{"formula": "monoclinic sodium lanthanum disulfide (NaLaS2)", "sg": "P2/m, monoclinic", "xc": "DFT-r2SCAN", "lowest energy change on exchanging the positions of two dissimilar atoms [eV]": 0.10}
{"formula": "tetragonal Ag3NbS4", "sg": "I-42m, tetragonal", "xc": "DFT-r2SCAN", "lowest energy change on exchanging the positions of two dissimilar atoms [eV]": 3.74}